DFT results

amorphous indium gallium zinc oxide with an atomic ratio of In:Ga:Zn = 2:1:1, In atom (with a share of the trapped electrons; neighbours O at 2.08, 2.19, 2.29, 2.49 and 2.51 Å; nearest metal Ga at 2.62 Å; 2.97 Å from the defect) at interstitial H (charge -1; as a hydroxyl; nearest metals In at 2.8 Å, In at 2.8 Å, In at 2.9 Å, In at 3.0 Å and In at 3.1 Å) | HSE06 ΔSCF on r2SCAN geometries (remark: not checked against measurements; a learned potential made the glass; it may ionize in a larger cell; metals trap two of the electrons, and in HSE06 such forms are almost never as stable as charge +1; includes a lasting rearrangement of the glass; without the cell's charged background, about 0.2 eV higher per unit of positive charge) | core-level In 3d binding-energy shift (relative to its element's mean in the defect-free film): -0.55 eV
manganese cluster (n = 6) on a monolayer MoS₂ support, no chemical reaction with the support | rev-vdW-DF2 (remark: the same calculation in r2SCAN+rVV10 missed its lab check) | energy of the heaped or upright form less the flat-lying form: -1.10 eV
Mn at the Σ5 (001) twist grain boundary in fcc Rh, 1 solute atom per 0.72 nm² | RPBE (remark: the same calculation in r2SCAN missed its lab check) | segregation energy from a substitutional site in bulk Rh (negative if bound) (most stable site): -0.08 eV
gas-phase reaction [Al(NEtMe)3]2 → 2 Al(NEtMe)3 | a collision-limit estimate on r2SCAN-D4//PBE0-D3(BJ) (remark: not checked against measurements) | log10 of an upper bound on the high-pressure rate constant in s⁻¹ (200 °C): 0.3 | log10 of an upper bound on the high-pressure rate constant in s⁻¹ (300 °C): 4.0 | log10 of an upper bound on the high-pressure rate constant in s⁻¹ (400 °C): 6.7
intermediate species in the vapor-phase ligand exchange of Co(CH₂CHCH₂)(CO)₃ with Al(CH₃)₂Cl producing CoCl(CO)₃ and Al(CH₂CHCH₂)(CH₃)₂, spin singlet, original and newly formed bonds coexisting | ωB97M-V//ωB97X-D3(BJ) (remark: not checked against measurements) | enthalpy at 298 K relative to the separated reactants: 3.2 kJ/mol
gaseous BOBr⁻, doublet, anion of: bromooxoboron | ωB97X-D3(BJ) | harmonic wavenumber (mode 1 of 3 in ascending order): 191 cm-1 | harmonic wavenumber (mode 2 of 3 in ascending order): 437 cm-1 | harmonic wavenumber (mode 3 of 3 in ascending order): 1725 cm-1
calcium-doped ZrO₂ in the polar Pca2_1 phase, Ca on 3.12% of cation sites with compensating V_O on 1.56% of O sites, film orientation (001), +2% biaxial strain, Zr₃₁CaO₆₃ simulation cell, one quasi-random structure | DFT (PBEsol) (remark: not checked against measurements) | lattice constant a: 5.364 Å | lattice constant b: 5.156 Å | lattice constant c: 5.029 Å
low-density a-InGaZnO₄ (ρ = 5.24 g/cm³), O atom (bonded to 2 In and 1 Ga; 2.92 Å from the defect) at an O vacancy holding one H (charge -1; as H on metal; the missing O was bonded to 2 Ga and 2 Zn; nearest metals Ga at 1.8 Å, Zn at 2.5 Å, Ga at 2.9 Å, In at 3.3 Å and Zn at 3.5 Å) | DFT (r2SCAN) (remark: not checked against measurements; a learned potential made the glass; it may ionize in a larger cell; metals trap two of the electrons, and in HSE06 such forms are almost never as stable as charge +1; includes a lasting rearrangement of the glass; without the cell's charged background, about 0.2 eV higher per unit of positive charge; with the core hole its sign may differ) | initial-state O 1s binding-energy shift (relative to its element's mean in the defect-free film): 0.10 eV | initial-state O 1s binding-energy shift (relative to the same atom without the defect): 0.14 eV
gaseous AlFI⁺, cation of: fluoroiodoaluminium | ωB97M-V//ωB97X-D3(BJ) | ground-state spin multiplicity: 1
amorphous indium gallium zinc oxide with an atomic ratio of In:Ga:Zn = 10:1:1, O atom (neighbours Zn at 1.88 Å (which has 3 O), In at 2.10 Å (5 O), In at 2.17 Å (6 O); 2.61 Å from the defect) at interstitial H (charge -1; as H on metal; nearest metals In at 1.8 Å, In at 2.0 Å, Ga at 3.2 Å, In at 3.3 Å and Zn at 3.5 Å) | HSE06 on r2SCAN geometries (remark: such values missed their lab check; a learned potential made the glass; usually not the lowest form at this charge) | quadrupole coupling C_Q of ¹⁷O: 5.64 MHz | field-gradient asymmetry η: 0.29
single Cu atom adsorbed at the B step edge (triangular microfacet) of Ru(0001) | DFT (PBEsol) (remark: the same calculation in r2SCAN+rVV10 missed its lab check on barriers) | hopping barrier on the upper terrace: 0.133 eV | hopping barrier along the step's foot: 0.502 eV | barrier for descending the step by a hop, from its upper edge: 0.589 eV | Ehrlich-Schwoebel barrier by a hop (descent saddle less terrace saddle): 0.531 eV | barrier for descending the step by exchange, from its upper edge: 1.196 eV | Ehrlich-Schwoebel barrier by exchange (descent saddle less terrace saddle): 1.139 eV
amorphous indium gallium zinc oxide with an atomic ratio of In:Ga:Zn = 5:1:6, O atom (bonded to 2 In and 2 Zn; 2.52 Å from the defect) at an O vacancy (charge 0; the missing O was bonded to 2 In and 2 Zn; nearest metals In at 1.6 Å, Zn at 1.8 Å, Zn at 2.1 Å, In at 2.3 Å and Ga at 3.7 Å) | HSE06 on r2SCAN geometries (remark: such values missed their lab check; a learned potential made the glass) | quadrupole coupling C_Q of ¹⁷O: -2.80 MHz
baddeleyite-type HfO₂, Hf-site P, charge state -1, P relaxed off-center | DFT (PBEsol) | distance from P to O (the nearest O among the neighbors of P and of its starting site): 1.66 Å | stretching force constant between P and O (the nearest O among the neighbors of P and of its starting site): 13.8 eV/Å² | distance from P to O (the 2nd nearest O among the neighbors of P and of its starting site): 1.67 Å | stretching force constant between P and O (the 2nd nearest O among the neighbors of P and of its starting site): 12.5 eV/Å² | distance from P to O (the 3rd nearest O among the neighbors of P and of its starting site): 1.71 Å | stretching force constant between P and O (the 3rd nearest O among the neighbors of P and of its starting site): 10.5 eV/Å²
hydrogenated amorphous silicon carbide (SiC:H) with 42% H (modelled as Si40C44H60), reaction Si-CH3 + HCl → Si-Cl + CH4 of one molecule with one Si-CH3 bond, at the bond with the lowest transition state found | rev-vdW-DF2 on r2SCAN+rVV10 geometries (remark: barely checked against measurements; the glass is a bond-switching model; probably about 0.2 eV too low, to judge by coupled cluster on molecules) | activation barrier (from the molecule's lowest state beside the bond): 0.86 eV
(321) twin boundary in rutile TiO2 | DFT (r2SCAN) (remark: not checked against measurements; may depend on the cell's size; a lower structure may exist; the boundary is a wide layer) | grain boundary energy: 0.786 J/m² | excess volume per area: 0.41 Å
wurtzite GaN, N-site P, uncharged | DFT (r2SCAN) | on-site force constant of P (softest direction): 21.8 eV/Å² | on-site force constant of P (intermediate direction): 21.8 eV/Å² | on-site force constant of P (stiffest direction): 22.2 eV/Å²
gaseous Fe(C2Me2)(CO)3⁺, quartet, cation of: (2-butyne)tricarbonyliron | PBE0-D3(BJ)//ωB97X-D3(BJ) (remark: a ground state's spin is unsure) | electronic energy of the doublet relative to the quartet: 0.16 eV
gas-phase dissociative electron attachment e⁻ + tBuOH → tBu + OH⁻, parent molecule: tert-butanol | r2SCAN-D4//ωB97X-D3(BJ) (remark: not checked against measurements) | thermochemical threshold energy at 0 K: 2.10 eV
methyl-terminated amorphous SiO₂ with residual OH (2.8 Si-CH₃ and 1.4 OH per nm²), a model of SiOCH, RuO4 adsorbed on a full inhibitor layer of bis(dimethylamino)dimethylsilane (bound by SiMe2(NMe2)2 + H* → SiC4H12N* + C2H7N; 0.7 per nm²), surface cell area 1.45 nm² | transition-state theory on optB88-vdW//r2SCAN+rVV10 (remark: not checked against measurements; one patch of a glass that a learned potential made; the slab may have a lower form; with estimated vibrations) | Arrhenius activation energy of molecular desorption (250 °C): 0.50 eV | log10 of the rate constant of molecular desorption in s⁻¹ (150 °C): 9.4 | log10 of the rate constant of molecular desorption in s⁻¹ (250 °C): 10.6 | log10 of the rate constant of molecular desorption in s⁻¹ (350 °C): 11.4
dissociative electron attachment to gas-phase Si(SiH₃)F₂ forming SiH₃⁻ and SiF₂ | B2GP-PLYP-D3(BJ)//ωB97X-D3(BJ) (remark: not checked against measurements) | thermochemical threshold energy at 0 K: -0.01 eV
Ga dangling bond back-bonded to three N atoms near the SiO₂/GaN(11̄00) interface, 0.7 Å from interface 2 on the GaN side | HISS (remark: one site in one model; shallow levels aren't counted) | stable charge with the Fermi level at the VBM of GaN: 1 e | stable charge with the Fermi level at the CBM of GaN: 0.00 e
Cl at the Rh(111)/TiN(001) coincidence interface, 1.00 nm² of interface per solute atom, surface cell ratio 16:11, relative rotation 4.3°, residual TiN strain 2.4% / -0.8% | DFT (r2SCAN) (remark: this method missed its lab check; an idealized interface, with no sites tried inside the TiN; the host has moments that may be an artifact) | Rice-Wang change in the work of separation per solute atom (negative if embrittling) (solute on the Rh fracture surface): -3.30 eV | change in the work of separation per area (solute on the Rh fracture surface): -0.53 J/m²
interstitial H near the interface of amorphous HfO2 on amorphous InGaZn4O7, 1.1 Å into the amorphous HfO2 from interface 1, bonded to 1 O at charge +1, bonded to 1 Hf + 1 Zn at charge -1 | DFT (r2SCAN) (remark: one site in one model; shallow levels aren't counted) | stable charge across the gap of amorphous InGaZn4O7: 1 e
clean W(110), reaction AlMe2(OiPr) → AlC4H10O* + CH3* (AlMe2(OiPr) = isopropoxodimethylaluminium), 10 Pa gas pressure, 1.13 nm² cell | transition-state theory on rev-vdW-DF2//r2SCAN+rVV10 (remark: this method missed its lab check on sticking probabilities; an unconfirmed saddle; the product can fall back, so it assumes a further step that takes 1 s; with estimated vibrations) | log10 of the net rate per site in s⁻¹, ignoring competing reactions (150 °C): 4.3 | log10 of the net rate per site in s⁻¹, ignoring competing reactions (250 °C): 4.0 | log10 of the net rate per site in s⁻¹, ignoring competing reactions (350 °C): 3.5 | log10 of the net rate per site in s⁻¹, ignoring competing reactions (450 °C): 3.0